Relaxed structures from a DFT study of the gas-phase oxidative addition CuCp + H2O → CuHCp(OH)

They can include metastable forms and fragments. Learned potentials proposed many of the starting structures.

A free molecule (5 C, 1 Cu, 7 H and 1 O atoms, singlet), relaxed in ωB97X-D3(BJ):
14
pbc="F F F"
Cu -0.301 -0.748 0.608
C -0.529 0.18 -1.389
H -1.259 -0.202 -2.102
C 0.763 -0.41 -1.105
H 1.229 -1.217 -1.671
C 1.428 0.43 -0.13
H 2.43 0.269 0.267
C 0.506 1.384 0.292
H 0.655 2.12 1.083
C -0.711 1.227 -0.488
H -1.612 1.83 -0.373
H -0.029 -2.154 0.487
O -1.255 -0.898 2.112
H -1.315 -1.811 2.408

The reactants' complex (5 C, 1 Cu, 7 H and 1 O atoms, singlet), relaxed in ωB97X-D3(BJ):
14
pbc="F F F"
Cu -0.619 0.595 -0.08
C 0.649 -0.4 1.428
H 0.686 -0.128 2.484
C 1.496 0.112 0.399
H 2.296 0.842 0.533
C 1.153 -0.541 -0.821
H 1.642 -0.397 -1.785
C 0.09 -1.453 -0.549
H -0.373 -2.131 -1.268
C -0.22 -1.368 0.842
H -0.963 -1.966 1.371
O -1.941 2.064 -0.526
H -1.485 2.902 -0.68
H -2.41 1.867 -1.347
